MnCoFe6Pt2Ni6 (Cm); r2SCAN meta-GGA; net spin moment 1.77 μB per atom
NbLa6O12(11-20) slab (R-3, rhombohedral), film 10.2 angstroms in thickness; r2SCAN meta-GGA; E_surf 0.96 J/m²
K2CsAt3(10-10) slab (P-3m1, trigonal), film 9.0 angstroms in thickness; MS-PBEl; electron affinity 1.74 eV
AlCuTe2 (I-42d, tetragonal), aluminum-site manganese, 1/10 substitution; r2SCAN meta-GGA (remark: doubtful: the moment doesn't fit the electron count, so bands are partly filled on this k-mesh); M_tot per cell 4.25 Bohr magnetons; largest local spin magnetic moment μ_spin 4.382 Bohr magnetons
In8PAs7 (R3m); DFT (PBEsol); compression modulus 57 GPa
Cu2Au3(001) slab (Immm, orthorhombic), film 15.0 angstroms in thickness; TM; electron work function 4.99 eV
Ga2Pt2Ca, thin (100)-oriented layer, with a thickness of about 8 Å, orientation given in the ordered crystal's own axes; DFT (PBEsol); electron work function 3.91 eV
InAuNi2Sb (P3m1, trigonal), neutral vacant antimony site, simulation box of 45 atoms; HSE06 hybrid DFT; N(E) within ~0.4 eV of E_F 0.357 states/eV per atom